DFT results

We ran r2SCAN on InGeSbO$_6$ in P312 (temperature: 300, carriers: electrons, doping: 19) and found that its electron mobility μ$_e$ at 300 K along the second-highest-mobility axis (AMSET) is 198 cm²/Vs, its relative contribution of polar optical phonons to electron scattering in the pure crystal at 300 K is 96 %, its Fröhlich scattering rate for electrons in the pristine material at 300 K is 35.4 per ps, its μ$_e$ (n = 10¹⁹ cm⁻³, 300 K, AMSET) is 160 cm²/Vs, its electrical conductivity σ calculated with AMSET for 10¹⁹ cm⁻³ electron doping at 300 K is 257 S/cm and its maximum n-type thermoelectric figure of merit at 300 K for an assumed κ$_L$ is 0.09. We ran r2SCAN on Hg$_2$Li$_2$Te$_3$ in Imm2 (temperature: 300, carriers: electrons, doping: 19) and found that its electron mobility μ$_e$ at 300 K along the second-highest-mobility axis (AMSET) is 268 cm²/Vs, its relative contribution of polar optical phonons to electron scattering in the pure crystal at 300 K is 99 %, its μ$_e$ (n = 10¹⁹ cm⁻³, 300 K, AMSET) is 465 cm²/Vs, its electrical conductivity σ calculated with AMSET for 10¹⁹ cm⁻³ electron doping at 300 K is 744 S/cm, its maximum n-type thermoelectric figure of merit at 300 K for an assumed κ$_L$ is 0.13 and its CBM deformation potential E$_{def}$ is 2.9 eV. When PbSb2O6-type SrSb2O6 in P-31m (temperature: 300, carriers: electrons, doping: 19) is calculated with r2SCAN, the electron mobility μ$_e$ at 300 K along the second-highest-mobility axis (AMSET) is 49 cm²/Vs, the relative contribution of polar optical phonons to electron scattering in the pure crystal at 300 K is 97 %, the μ$_e$ (n = 10¹⁹ cm⁻³, 300 K, AMSET) is 54 cm²/Vs, the electrical conductivity σ calculated with AMSET for 10¹⁹ cm⁻³ electron doping at 300 K is 87 S/cm, the maximum n-type thermoelectric figure of merit at 300 K for an assumed κ$_L$ is 0.08 and the CBM deformation potential E$_{def}$ is 6.0 eV. We ran r2SCAN on MgGeTeO$_6$ in P312 (temperature: 300, carriers: electrons, doping: 19) and found that its electron mobility μ$_e$ at 300 K along the second-highest-mobility axis (AMSET) is 135 cm²/Vs, its relative contribution of polar optical phonons to electron scattering in the pure crystal at 300 K is 95 %, its Fröhlich scattering rate for electrons in the pristine material at 300 K is 34.1 per ps, its μ$_e$ (n = 10¹⁹ cm⁻³, 300 K, AMSET) is 87 cm²/Vs, its electrical conductivity σ calculated with AMSET for 10¹⁹ cm⁻³ electron doping at 300 K is 139 S/cm and its maximum n-type thermoelectric figure of merit at 300 K for an assumed κ$_L$ is 0.09.